Computed values

Q: What does r2SCAN give for the (111) cubic Sn3Y surface (8.0 Å thick film) (remark: doubtful)?
A: The density of states within about 0.2 eV of the Fermi level is 0.310 states/eV per atom.

Task: estimate the r2SCAN result for H_i[0] in K2Sb2SeTe3 (P1, no. 1) (32 atoms/cell).
Answer: calculated widest gap near the Fermi level 0.918 eV and calculated gap between filled and empty levels 0.000 eV